compound  space group  method  remark  result
Al2B4AsP3Sb2  Cm, monoclinic  PET-OMat-S (machine-learned potential)  -  formation energy 0.0 eV/atom
GaAl3P3As  Pm, monoclinic  HSE  without LO-TO splitting  highest zone-center phonon 438 cm-1
Al4PAsSb2  I-4, tetragonal  GGA-PBEsol  -  bulk modulus 65 GPa
InAlPSb  P2221, orthorhombic  MACE-MPA-0 (machine-learned potential)  -  formation energy -0.2 eV/atom